Calculated properties

Formula  Symmetry  Theory  Remark  Formation enthalpy [eV/atom]
CdZn3S2Se2  Cm  r2SCAN meta-GGA  -  -0.87
Cs5CuBi2  R-3m  rev-vdW-DF2  doubtful: it includes the strain energy of another functional's geometry  -0.35
Sr3Zn3CdIn2Ga6  C2  r2SCAN meta-GGA  -  -0.41
Ga2TeS5  P1  DFT (PBEsol)  -  -0.37
VMo2  Cmcm  OFR2  doubtful: it includes the strain energy of another functional's geometry  -0.12
LaScPd5PtSi  Cm  r2SCAN meta-GGA  -  -0.90
RhAg2Au6  Immm  DFT (PBEsol)  -  0.03
Zr5AlPb2  I4/mcm  HSE06 hybrid DFT  doubtful: it includes the strain energy of another functional's geometry  -0.45
Ta8Pt  I4/mmm  PET-OMat-S (machine-learned potential)  -  -0.19
RbAmO2F2  R-3m  r2SCAN meta-GGA  -  -2.88
Lu2Sc2InN5  C2  OFR2  doubtful: it includes the strain energy of another functional's geometry  -1.66
Ti5Pt4Pd  P4/mmm  vdW-DF2  doubtful: it includes the strain energy of another functional's geometry  -0.70
CaRhCoP2  I-4m2  r2SCAN meta-GGA  doubtful: it includes the strain energy of another functional's geometry  -0.93
Ru3Rh5  Pmm2  BEEF-vdW  doubtful: it includes the strain energy of another functional's geometry  0.02
BaAu2GeTe4  I222  DFT-LDA  doubtful: it includes the strain energy of another functional's geometry  -0.42
MgRh2Ni  I-4m2  r2SCAN meta-GGA  -  -0.15